Calculated properties

| Formula | System | Theory | Wiberg bond index (WBI) for the Ge-Si bond to the departing group | Central Ge atomic charge (IAO) [e] | q_IAO(leaving Si) [e] | Wiberg bond order of the Ge–O bond being formed |
|---|---|---|---|---|---|---|
| first transition state in the aqueous cleavage of the Ge-Si bond of GeH-Si at a corner of a ten-atom cage cut from silicon and capped with H, as on a (111) face, with Si elsewhere (a cluster model of SiGe) by OH⁻ | 3 further explicit waters, etchant at 1 mol/L, direct path with no adduct; at this point: Ge-O forms and Ge-Si breaks | ωB97M-V/SMD//B3LYP-D4 | 0.83 | 0.10 | 0.11 | 0.19 |